tetragonal Mn₂CoNi [P4/mmm, no. 123] by r2SCAN meta-GGA → net magnetization 2.26 μ_B/atom
monoclinic KCrP₂Se₅S₂ [C2, no. 5] by r2SCAN+rVV10 → net magnetization 0.00 μ_B/atom
orthorhombic Ti₂VAu [Ama2, no. 40] by r2SCAN meta-GGA → net magnetization 0.00 μ_B/atom
cubic HfCo₂Zn [Fm3̄m, no. 225] by r2SCAN meta-GGA → net magnetization 0.00 μ_B/atom